At the HSE06 level, a carbon dopant on an oxygen site next to a niobium dopant on a hafnium site in m-hafnium(IV) oxide (in its lowest form at each charge) (remark: the supercell may bias an open shell's anisotropy; not checked against measurements) shows a slope of the formation energy with tensile biaxial strain in the (001) plane (charge -2, Fermi level at the valence band top) of -122 meV/% and a slope of the formation energy with tensile strain under uniaxial stress along [100] (charge -2, Fermi level at the valence band top) of -108 meV/%.